We ran HSE06 on an added As atom (bonded to 1 O at 1.83 Å and 2 Si at 2.38 to 2.39 Å; 0.5 Å into the Si from the Si/SiO2 interface at the channel's upper face) at a Si dangling bond (backed by two Si and one O) with As in place of the Si (charge 0; 0.5 Å into the Si from the Si/SiO2 interface at the channel's upper face) in a stack of HfO₂/SiO₂ bilayer on (001) silicon (remark: one small model of the interface) and found that its ground-state As partial charge from intrinsic atomic orbitals is 0.37 e.
We ran rev-vdW-DF2 on AlF₃ adsorbed on the Al/Ir termination of IrAl(110) and found that its change in zero-point vibrational energy (ZPVE) upon adsorption is 0.03 eV, its Bader net charge Q_ads is -0.33 e, its ΔΦ upon adsorption (1 adsorbate per 1.02 nm²) is 0.65 eV and its highest harmonic vibrational frequency of the adsorbate is 837 cm-1.
When CHCN(a) → CH(a) + CN(a) at the Si-terminated CoSi₂(111) surface is calculated with rev-vdW-DF2 (remark: this method missed its lab check), the activation energy (Ea) relative to the adsorbed reactant state is 1.36 eV.
When the reaction O-H* + MoO2Cl2 → O-MoO2Cl* + HCl at a full inhibitor layer of butylphosphonic acid (bound by BuPO3H2 + OH* → PC4H10O3* + H2O; 3.3 per nm²), less one molecule per cell, on a-HfO₂ (6.7 OH/nm²) (cell footprint 1.19 nm²) is calculated with r2SCAN+rVV10 (remark: one patch of a glass that a learned potential made), the TS bond length of the reacting H–Cl pair is 1.40 angstrom, the TS bond length of the reacting Mo–O pair is 2.02 angstrom, the TS bond length of the reacting O–H pair is 1.49 angstrom and the TS bond length of the reacting Mo–Cl pair is 2.97 angstrom.
When the gas-phase reaction Al(NMe2)(OH)2 → Al(NMe2)(OH) + OH is calculated with a collision-limit estimate on PBE0-D3(BJ) (remark: not checked against measurements), the upper-bound log10 k(p→∞) at 200 °C, with k in s⁻¹ is -38.3, the upper-bound log10 k(p→∞) at 300 °C, with k in s⁻¹ is -28.5 and the upper-bound log10 k(p→∞) at 400 °C, with k in s⁻¹ is -21.6.
We ran transition-state theory on rev-vdW-DF2//r2SCAN+rVV10 on the reaction [C2H5O]* + MoO2Cl2 → Cl* + [C2H5O]MoO2Cl at a full inhibitor layer of ethanol (bound by EtOH + OH* → C2H5O* + H2O; 3.4 per nm²), less one molecule per cell, on W native oxide, modeled as a-WO₃ with 4.1 OH/nm² (cell footprint 1.46 nm², gas pressure set to 10 Pa) (remark: not checked against measurements; from a constrained structure, not a true saddle; one patch of a glass that a learned potential made; the true top may be higher; with estimated vibrations) and found that its log10 of the net rate per site in s⁻¹ at 250 °C, ignoring competing reactions is -6.1, its log10 of the net rate per site in s⁻¹ at 400 °C, ignoring competing reactions is -4.9 and its log10 of the net rate per site in s⁻¹ at 550 °C, ignoring competing reactions is -4.1.
When Ti–N bond cleavage in Ti(OH)₃-NHTi(OH)₃ (a cluster model of an oxidized titanium nitride surface) by HF₂⁻ in aqueous solution (explicit solvation by 3 further H2O, 1 mol dm⁻³ etchant, mechanism in which the metal first coordinates the new ligand) is calculated with PBE0-D3(BJ)/SMD//B3LYP-D4 (remark: this method missed its lab check; includes the metal's uptake of water; the metal may hold too few waters; forms with a further bridge, which can be much lower, were left out), the G(reactant complex) − G(separated reactants) at 25 °C is -14.5 kJ/mol, the activation free energy from the separated reactants to the first transition state (Ti–F bond formation) at 25 °C is 5.6 kJ/mol, the ΔG of the first intermediate (bond unbroken, new non-aqua ligand on the metal) vs. separated reactants at 25 °C is -41.9 kJ/mol, the G_rel(TS2) at 25 °C (Ti–F bond making, isolated reactants = 0) is -27.6 kJ/mol, the relative free energy of the bond-intact second intermediate bearing a new non-aqua ligand on the metal (25 °C, sum of isolated reactants set to zero) is -77.9 kJ/mol and the ΔG(separated reactants → Ti-N cleavage TS3) at 25 °C is -46.0 kJ/mol.
When gaseous Ge(GeH3)Cl2 (name: dichloro(germyl)germanium) is calculated with ωB97M-V//ωB97X-D3(BJ) (remark: not checked against measurements), the adiabatic electron affinity is 3.11 eV.
When gold diantimonide (Pa3̄) (cell and coordinates from the r²SCAN meta-GGA) is calculated with PBEsol, the vF (Fermi-surface average) is 7.70 ×10⁵ m/s.
We ran RPBE ΔSCF on r2SCAN+rVV10 geometries on an O atom (bonded to 3 W of the surface) of reacted acetic acid (split into C2H4O (on W) and O (on W)) on bare W(110) slab (adsorbate coverage of 0.88 per nm²) (remark: its lab check passed, but had no case like this; other products may be lower) and found that its O 1s BE (vs. EF, one-point calibration to experiment) is 530.55 eV.
When the gas-phase dissociative ionization e⁻ + SiMe2Ph → SiMe2⁺ + Ph + 2 e⁻ is calculated with ωB97M-V//ωB97X-D3(BJ) (remark: not checked against measurements), the reaction threshold energy from thermochemistry at 0 K is 10.82 eV.
We ran B3LYP-D4/C-PCM with 12 explicit outer waters on the aqueous [Co(CO₃)(H₂O)₄] complex (octahedral, quartet, ligand bound by 2 O; ligand, in any protonation state: carbonate) and found that its average Co–O bond distance to the ligand is 2.136 angstrom, its d_avg(Co–OH₂) is 2.139 angstrom, its hydrogen-bond number NHB (donor: solute, acceptor: outer waters) is 7 and its number of solute–outer water hydrogen bonds with the solute as acceptor is 5.
When a substrate-free layer, 0.25 nm thick, parallel to the (110) plane of copper (Fm3̄m) (2-monolayer film, J ∥ [11̄0], 300 K) is calculated with PBEsol on rescaled r2SCAN geometries (remark: not checked against measurements), the ballistic conductance per unit width is 4.71 G₀/nm, the Sharvin conductance per unit cross section GSh/A is 1.45 ×10¹⁵ S/m², the ballistic G/A as a fraction of the bulk value is 1.22 and the σ/σ_bulk in the constant relaxation time approximation with τ = τ_bulk is 1.24.
We ran r2SCAN ΔSCF on r2SCAN+rVV10 geometries on an S atom (in SH; bonded to H, and to Si and Ti of the surface) of reacted H2S (split into SH (on Si and Ti) and H (on Si and Ti)) on pristine C54 TiSi₂(001) (adsorbate coverage of 0.64 per nm²) (remark: not checked against measurements; the thin slab distorts; the surface is metastable, as it has a lower form; other products may be lower) and found that its S 2p3/2 chemical shift from sulfur bonded to 2 H in the free H₂S molecule, vacuum-referenced by adding the adsorbate-free surface's work function is -3.91 eV, its initial-state contribution to ΔCEBE(S 2p3/2) w.r.t. S bonded to 2 H in an isolated H₂S molecule, with the work function φ of the adsorbate-free slab added is 0.04 eV and its core-hole screening part of ΔEB(S 2p3/2) relative to S coordinated by 2 H in H₂S(g), with the adsorbate-free work function Φ added is -3.95 eV.
We ran LAK with a full core hole on r2SCAN geometries on an O atom (neighbours Zn at 1.96 Å (which has 4 O), In at 2.10 Å (6 O), In at 2.12 Å (5 O), In at 2.30 Å (6 O)) in non-crystalline In–Ga–Zn oxide with [In]:[Ga]:[Zn] = 2:1:1 (pristine structure from quench run 4, 1 eV line broadening, absolute energy scale set by the measured peak of ZnO) (remark: not checked against measurements; a learned potential made the glass) and found that its O K-edge σ_abs at peak 1 of 2 is 0.95 Mb and its O K-edge XAS peak cross-section (peak 2 of 2) is 0.84 Mb.
We ran transition-state theory on r2SCAN+rVV10 on one CO2 molecule in porous organosilicate glass (SiCOH) with two methyl groups to three Si (modelled as Si27C18O45H54) (at one cell's bottleneck, centred 2.5 Å from the nearest atom of the undisturbed glass, closest contact O to H 2.64 Å) (remark: not checked against measurements; the glass is a bond-switching model; may hold only below about 10^5 Pa; one of the path's saddles is unconfirmed, so the barrier may be too low; uncertain by an order of magnitude or more; a real film may be far more permeable) and found that its log10 of that cell's dilute-gas permeability in mol/(m s Pa) at 25 °C is -10.0.